Task: estimate the a mean-field microkinetic model on r2SCAN+rVV10//rev-vdW-DF2 (worse than guessing on published processes) result for thermal ALD of Rh on Rh(211) from alternating pulses of (η5-C5H5)Rh(CO)2 and H2 (doses: 10 Pa for 2 s then 100 Pa for 10 s, with 5 s purges) (remark: this model missed its lab check; every site acts as a step edge in the model; the precursor already loosens a ligand as it lands; the model has no sink for the precursor's carbon, so any that stays limits growth; the slab's lower magnetic state isn't used).
Answer: T_low of the atomic layer deposition window, scanned from 50 to 400 °C 275 °C